DFT results

1. Ru3AuAl4 (Pmmm), Pd substituting for Ru (14-fold site), 1 in 12: HSE06 near-Fermi-level density of states (DOS, window half-width ≈ 0.4 eV) 0.145 states/eV per atom
2. Au3Cu2Ge (P4/mmm), Sb substituting for Ge, 1 in 4: PBEsol (remark: doubtful) substitutional energy 0.19 eV
3. antimony phosphide (R3m, no. 160), free-standing 2D crystal, 5 layers: TASK (remark: doubtful) vacuum work function 3.23 eV
4. Hf4S8Te2Zr (C2/m, no. 12), free-standing 2D crystal, 2 layers: HSE06+D3 mean NN distance 2.566 Å, thickness d from the bottommost to the topmost atom 10.47 Å, mean spacing of neighbouring layers 6.562 Å
5. rubidium lithium cadmium oxide RbLiCd3O4 (Cm, no. 8), (010) facet, 5.5 Å film: PBEsol mean NN distance 2.108 Å, film thickness t from the outermost nuclear positions 3.809 Å, shortest nearest-neighbor distance 1.913 Å
6. americium(II) iodide (P21/c, no. 14), bromine-on-iodine substitution (Br_I) (3-fold site), 1 in 16: r2SCAN calculated largest energy gap near the Fermi level 1.255 eV, calculated energy gap between occupied and unoccupied states 1.255 eV
7. intermetallic TaWCo3 (Cc, no. 9): PET-OMat-S (machine-learned potential) transverse wave speed cT in a polycrystalline solid 2.285 km s⁻¹, θD from elastic constants 325.7 K
8. Cd4HgS4Se (R3m, no. 160), (11-20) facet, 6.2 Å film: HSE06 calculated lowest direct bandgap 2.367 eV
9. intermetallic AuCu14Al (Amm2, no. 38): r2SCAN+SOC near-Fermi-level density of states (DOS, window half-width ≈ 0.4 eV) 0.297 states/eV per atom
10. AlClS (P21/m, no. 11), mercury-on-aluminum substitution (Hg_Al), 1 in 8: r2SCAN net spin magnetization integrated over the cell 0.999 Bohr magnetons, largest on-site spin moment 0.446 Bohr magnetons
11. Ca6Zn5Sn (Immm): OFR2 calculated band gap 0.00 eV
12. potassium tin bromide K2SnBr4 (C2/m, no. 12): PBEsol hole effective mass mh* harmonically averaged over directions 0.924 mₑ, GH 7.14 GPa, Hill-averaged Young's modulus 18.23 GPa, VRH Poisson's ratio 0.276, longitudinal sound velocity vl (polycrystalline) 2.541 km s⁻¹
13. SrSnS3 (Cmcm), As substituting for S (5-fold site), 1 in 18: HSE06 cell length a 3.831 Å, b lattice parameter 12.78 Å, unit cell dimension c 9.514 Å, mean dopant-site bond length (CN = 2) 2.666 Å, change in cell volume per atom 1.469 %
14. iridium germanide IrGe4 (P3121, no. 152), sodium-on-germanium substitution (Na_Ge) (site 2 of 3), 1 in 24: r2SCAN+D3(BJ) substitutional energy 1.05 eV
15. Ag2Al2Cd3HgS8 (Pm, no. 6): PET-OMat-S (machine-learned potential) transverse wave speed cT in a polycrystalline solid 1.842 km s⁻¹, θD from elastic constants 213.7 K
16. magnesium zinc oxide Mg5ZnO6 (R32, no. 155), nitrogen-on-oxygen substitution (N_O) (site 1 of 3), 1 in 24: HSE06 (remark: doubtful) calculated largest energy gap near the Fermi level 2.429 eV
17. ikunolite (Bi4S3), phosphorus-on-sulfur substitution (P_S) (6-fold site), 1 in 12: HSE06+D3(BJ) near-Fermi-level density of states (DOS, window half-width ≈ 0.4 eV) 0.126 states/eV per atom
18. intermetallic La5Ru2 (P-1, no. 2), gold-on-ruthenium substitution (Au_Ru), 1 in 8: r2SCAN substitutional energy -0.90 eV
19. Ba2ZrTiO6 (Fm-3m), neutral Zr-on-Ba antisite, 30-atom cell, from the pure elements: GAM (remark: doubtful: it includes the strain energy of another functional's geometry) ΔEf 3.07 eV
20. SSe3TaW (P3m1, no. 156), scandium-on-tungsten substitution (Sc_W) (next to 6 Se), 1 in 6: PET-MAD-S 1.6 (machine-learned potential) (remark: doubtful: it includes the strain energy of another functional's geometry) substitutional energy -1.38 eV
21. intermetallic V6IrGa (Pm-3, no. 200), lithium-on-gallium substitution (Li_Ga), 1 in 4: r2SCAN+rVV10 near-Fermi-level density of states (DOS, window half-width ≈ 0.4 eV) 0.865 states/eV per atom
22. silver dicyanamide (Pnma, no. 62), molybdenum-on-silver substitution (Mo_Ag), 1 in 8: PBE0 (remark: doubtful: differences from other cells or methods may come from unequal k-meshes, smearings or other settings) largest on-site spin moment 2.524 Bohr magnetons
23. MgHf12In3 (P4/mmm): PET-OMAD-S (machine-learned potential) bulk modulus 92 GPa
24. barium iron aluminum oxide Ba3Fe2AlO9 (P-3m1, no. 164), strontium-on-barium substitution (Sr_Ba) (site 2 of 2), 1 in 9: PBEsol+DMFT largest lasting magnetic moment of any d shell in the paramagnetic regime 4.515 Bohr magnetons, largest instantaneous d-shell moment m_inst 4.565 Bohr magnetons